{"formula": "Sr4PtAu3As4", "sg": "P63/mmc", "xc": "DFT-r2SCAN", "near-Fermi-level density of states (DOS, window half-width ≈ 0.4 eV) [states/eV per atom]": 0.165}
{"formula": "ordered Zr0.5Ti0.5Si2", "sg": "F222", "case": "V_Si^0 (next to 9 Si, 2 Ti and 3 Zr), 36-atom host supercell", "xc": "DFT-PBE", "near-Fermi-level density of states (DOS, window half-width ≈ 0.4 eV) [states/eV per atom]": 0.439}